Computed values

Formula & System & Functional & Remark & Result \\
\hline
Si$_{28}$B$_{24}$N$_{54}$C$_8$H$_{10}$ model of amorphous SiBCN with 8 at.% hydrogen & reaction Si-N + HBr → Si-Br + H-N of one molecule with one Si-N bond, for one typical Si–N bond of length 1.67 Å, Si bound to 3 N and 1 C, departing N bound to 3 Si, Si–N–Si angles of 124° and 140° to this bond & PBE0-D3(BJ) on r2SCAN+rVV10 geometries & the glass is a bond-switching model; this glass's gap and easiest reactions may be those of defects & calculated Γ-point band gap of the cell before the molecule is introduced 3.82 eV; calculated zone-center band gap of the supercell with the intact molecule next to the reaction site 3.88 eV \\
a-Zr$_2$Al$_2$O$_7$ & reaction Al-O + HCl → Al-Cl + H-O of one molecule with one Al-O bond, for one 1.78 Å Al–O bond chosen for a low-energy transition state, attacked Al bonded to 4 O, leaving O bonded to 1 Al and 2 Zr at 93° and 104° to that bond & r2SCAN+rVV10 & a learned potential made the glass; the molecule falls apart with no barrier; the attacked bond doesn't fully break & calculated zone-centre energy gap of the cell at the product geometry 3.84 eV \\
amorphous Ta3N5 & reaction Ta-N + HCl → Ta-Cl + H-N of one molecule with one Ta-N bond, at one 1.97 Å bond picked for a low transition state, with the attacked Ta bonded to 5 N, and the leaving N to 3 Ta at angles of 100° and 135° to the bond & PBE0-D3(BJ) on r2SCAN+rVV10 geometries & a learned potential made the glass & calculated Γ-point band gap of the cell before the molecule is introduced 3.08 eV \\
a-SrTiO$_3$ & reaction Sr-O + HF → Sr-F + H-O of one molecule with one Sr-O bond, for cleavage of one typical Sr–O bond of length 2.59 Å, Sr center bound to 7 O, departing O bound to 1 Ti and 3 Sr, angles at O of 106°, 110° and 118° to the bond & r2SCAN+rVV10 & a learned potential made the glass; the molecule falls apart with no barrier; the attacked bond doesn't fully break & calculated zone-centre energy gap of the cell at the product geometry 3.36 eV \\
a-InGaZnO$_4$ & reaction In-O + H2 → In-H + H-O of one molecule with one In-O bond, for cleavage of one typical In–O bond of length 2.26 Å, In center bound to 6 O, departing O bound to 2 Zn and 2 In, angles at O of 90°, 99° and 132° to the bond & r2SCAN+rVV10 & a learned potential made the glass & calculated Γ-point band gap of the cell before the molecule is introduced 1.49 eV; calculated zone-center band gap of the supercell with the intact molecule next to the reaction site 1.56 eV \\
hydrogenated amorphous silicon-carbon alloy (a-SiC:H) with 42 at.% H (model composition Si$_{40}$C$_{44}$H$_{60}$) & reaction Si-C + H2S → Si-SH + H-C of one molecule with one Si-C bond, at one 1.89 Å Si–C bond chosen for a low-energy product, with the attacked Si bonded to 4 C and the leaving C bonded to 1 H and 3 Si at 84°, 113° and 116° to the bond & PBE0-D3(BJ) on r2SCAN+rVV10 geometries & the glass is a bond-switching model; the highest of 2 saddles & calculated HOMO–LUMO gap of the transition-state cell at Γ 4.21 eV \\
amorphous In2O3 & reaction In-O + CH3OH → In-OCH3 + H-O of one molecule with one In-O bond, at one 2.12 Å bond picked for a low product, with the attacked In bonded to 6 O, and the leaving O to 4 In at angles of 94°, 94° and 115° to the bond & PBE0-D3(BJ) on r2SCAN+rVV10 geometries & a learned potential made the glass; the molecule splits at another bond first; the attacked bond doesn't fully break & calculated zone-centre energy gap of the cell at the product geometry 2.93 eV \\
silicon-rich hydrogenated amorphous silicon nitride (SiN:H) with 13% H (modelled as Si52N56H16) & reaction Si-H + HBr → Si-Br + H2 of one molecule with one Si-H bond, at one 1.48 Å bond picked as typical, with the attacked Si bonded to 1 H, 2 N and 1 Si, and the leaving H to 1 Si & r2SCAN+rVV10 & the glass is a bond-switching model; the highest of 3 saddles; a higher saddle may lie on the way & calculated HOMO–LUMO gap of the transition-state cell at Γ 2.77 eV \\